| Compound | Theory | Remark | Result |
|---|---|---|---|
| I4/mmm HfH2(101) on a P63/mmc Zn(0001) substrate | r²SCAN+rVV10 | - | W_sep 1.48 J m⁻²; minimum atom–atom distance between film and substrate 1.99 Å; contact potential difference V_CPD -0.43 eV |
| I-42d ZnGeAs2(100) on F-43m GaAs(100), fit 2 | r²SCAN+rVV10 | - | W_sep 2.08 J m⁻²; d_min across the interface 2.42 Å; interfacial dipole -0.17 eV |
| Ta(110)–MgTiO3(10−14) (ilmenite structure) interface | r²SCAN+rVV10 | this method failed a lab check: a work of adhesion's change between two substrates | W_sep 2.05 J m⁻²; interfacial work of adhesion (bounded above by 2γ of the metal) 2.05 J m⁻²; equilibrium wetting angle θeq 106 ° |
| Pnma NiSi(001) on an Aea2 Si2CN4(100) substrate | r²SCAN+rVV10 | this method failed a lab check: work of separation | W_sep 1.83 J m⁻² |
| I4/mmm Ba2ZrS4(110) on a P63/mmc MoSe2(0001) substrate | r²SCAN+rVV10 | - | W_sep 0.23 J m⁻²; minimum atom–atom distance between film and substrate 3.13 Å; interfacial dipole -0.03 eV |
| R-3m KLuS2(0001) on a Cmcm Ta3N5(001) substrate | r²SCAN+rVV10 | - | W_sep 0.73 J m⁻²; minimum atom–atom distance between film and substrate 2.62 Å; interfacial dipole -3.23 eV |
| F-43m AlAs(111)A on P-3m1 La2O3(0001) | r²SCAN+rVV10 | - | W_sep 1.85 J m⁻²; minimum atom–atom distance between film and substrate 1.84 Å; interfacial dipole 1.76 eV |
| C2 BaTi2O5(10-1) on an Amm2 BaTiO3(010) substrate | r²SCAN+rVV10 | - | W_sep 2.04 J m⁻²; minimum atom–atom distance between film and substrate 1.87 Å; interfacial dipole 0.24 eV |
| P-6m2 LiPd(10-11) on a Pnma SrV2O6(001) substrate | r²SCAN+rVV10 | this method failed a lab check: work of separation | W_sep 1.34 J m⁻² |
| Im-3m Ta(100) on a Fm-3m GeTe(100) substrate | r²SCAN+rVV10 | this method failed a lab check: work of separation | W_sep 3.48 J m⁻² |
| C2/c LuNbO4(110) on a Fm-3m SrSe(100) substrate | r²SCAN+rVV10 | - | W_sep 0.96 J m⁻²; minimum atom–atom distance between film and substrate 2.47 Å; interfacial dipole -0.54 eV |
| Au(111) on PbF2(110) (fluorite structure) | r²SCAN+rVV10 | this method failed a lab check: a work of adhesion's change between two substrates | W_sep 0.49 J m⁻²; interfacial work of adhesion (bounded above by 2γ of the metal) 0.49 J m⁻²; equilibrium wetting angle θeq 127 ° |
| F-43m GaSb(100) on a R-3m CaGa2As2(11-20) substrate | r²SCAN+rVV10 | - | W_sep 0.92 J m⁻²; minimum atom–atom distance between film and substrate 2.41 Å; interfacial dipole 0.57 eV |
| P-3m1 ThCu2P2(0001) on a P63/m Si3N4(0001) substrate | r²SCAN+rVV10 | - | W_sep 1.85 J m⁻²; minimum atom–atom distance between film and substrate 1.97 Å; interfacial dipole -1.26 eV |
| P21/c As2Se3(010) on F-43m TaRuSb(110) | r²SCAN+rVV10 | - | W_sep 1.45 J m⁻²; minimum atom–atom distance between film and substrate 2.47 Å; interfacial dipole 0.26 eV |
| Fm-3m PaN(111) on a P4/mmm Sr2Nb5O9(001) substrate | r²SCAN+rVV10 | - | W_sep 2.50 J m⁻²; minimum atom–atom distance between film and substrate 2.40 Å; contact potential difference V_CPD 0.32 eV |
| R3m MoS2(0001) on an I-42d CuBS2(110) substrate | r²SCAN+rVV10 | - | W_sep 0.27 J m⁻²; minimum atom–atom distance between film and substrate 3.29 Å; interfacial dipole 0.13 eV |
| Cmce Ba5Sb4(100) on an I-4 ZnIn2Te4(100) substrate | r²SCAN+rVV10 | - | W_sep 0.84 J m⁻²; minimum atom–atom distance between film and substrate 2.63 Å; interfacial dipole -0.58 eV |
| P41212 Ti5Si4(001) on a Pmn21 AgCd2GaS4(100) substrate | r²SCAN+rVV10 | this method failed a lab check: work of separation | W_sep 2.03 J m⁻² |
| Fm-3m PaAs(100) on an I41/amd BaCu2O2(001) substrate | r²SCAN+rVV10 | this method failed a lab check: work of separation | W_sep 2.04 J m⁻² |
| Pmmn CuTe(001) on a P63/mmc Co(10-10) substrate | r²SCAN+rVV10 | - | W_sep 1.48 J m⁻²; minimum atom–atom distance between film and substrate 2.60 Å; contact potential difference V_CPD 0.00 eV |
| Fm-3m Cu(110) on I23 Bi12SiO20(110) | r²SCAN+rVV10 | this method failed a lab check: work of separation | W_sep 1.08 J m⁻² |
| Pbcm TlF(201) on a P4mm BaTiO3(110) substrate | r²SCAN+rVV10 | - | W_sep 1.19 J m⁻²; minimum atom–atom distance between film and substrate 2.08 Å; interfacial dipole -0.80 eV |
| Pm-3m ScAl3(100) on Cmc21 SrBi2Ta2O9(100) | r²SCAN+rVV10 | this method failed a lab check: work of separation | W_sep 4.93 J m⁻² |